Calculated properties

NbAl3 [I4/mmm, #139], D0₂₂-type, tensile strain along [101] with all other stress components relaxed
functional: PBEsol
remark: the same calculation in r2SCAN missed its lab check
tensile σ_ideal (first true-stress peak): 21.1 GPa

perfect-lattice fcc Cu, 0 K tension perpendicular to (553), fixed in-plane lattice, zero shear, smallest oriented cell, no slip possible
functional: RPBE
remark: not checked against measurements
theoretical tensile strength (peak normal stress): 18.0 GPa